Simulation summary

Al4 Ge1 O8 (C2/m) by HSE → calculated bandgap 5.95 eV
Fe2 O7 Ti2 (C2/m) by r²SCAN+U → maximum on-site magnetic moment 3.94 Bohr magnetons, μ0M 0.00 T, energy gain of the FM state over the most stable alternative spin configuration -49 meV per magnetic atom
Fe4 Ir1 Ta1 (F-43m) by r²SCAN → incompressibility 208 GPa
Heusler Cu2TiIn (Fm-3m), (110) surface by r²SCAN → specific surface energy 1.54 J m-2